{"formula": "PbₓZn₁₋ₓSe (x = 0.867)", "sg": "Fm3̄m", "case": "statistically disordered mixed crystal", "xc": "r²SCAN+rVV10", "formation energy [eV/atom]": -0.63}
{"formula": "lutetium titanium oxide Lu₃Ti₄O₁₂", "sg": "Pnma", "xc": "r²SCAN+U", "formation energy [eV/atom]": -3.58}